| formula | space group | theory | remark | result |
|---|---|---|---|---|
| I4/mmm Bi2O2Se(101) on R-3m TlBiS2(01-12) | - | r2SCAN+rVV10 with HSE06 band edges | - | valence band offset (film relative to the substrate) -0.640 eV; conduction band offset (film relative to the substrate) -0.0888 eV |
| SrS3 | Pmma | derived from HSE06 and from an estimate of the branch point (r2SCAN) | - | E_BP − E_VBM (shifted) 0.009 eV |
| Cmcm Ta3N5(110) on P63mc GaN(11-20) | - | r2SCAN+rVV10 | - | separation work 1.66 J m-2; shortest film–substrate distance 1.93 Å; dipole potential step across the interface -0.503 eV |
| tetragonal In(101)/cubic YB6(111) interface | - | r2SCAN+rVV10 | - | separation work 0.983 J m-2; shortest film–substrate distance 2.56 Å; contact potential -0.252 eV |
| monolayer HfS2 stacked on monolayer HfSe2 | - | r2SCAN+rVV10 | - | interfacial binding energy (E_b) 13.8 meV/Å²; interlayer distance d 3.37 Å; interlayer dipole step 0.00699 eV |
| tetragonal XeF2(101)/cubic TiNiSn(110) interface | - | r2SCAN+rVV10 | - | separation work 4.00 J m-2; shortest film–substrate distance 1.89 Å; dipole potential step across the interface 2.87 eV |
| hexagonal Dy(10-10)/monoclinic La2Si2O7(001) interface | - | r2SCAN+rVV10 with HSE06 band edges | this method failed a lab check: a barrier's change between two metals on one substrate; 4f levels left out | n-type Schottky barrier height 1.95 eV; p-type Schottky barrier height 5.00 eV |
| tetragonal Pt3Ge(101)/monoclinic Pt3Si(11-1) interface | - | r2SCAN+rVV10 | - | separation work 3.51 J m-2; shortest film–substrate distance 2.33 Å; contact potential 0.0382 eV |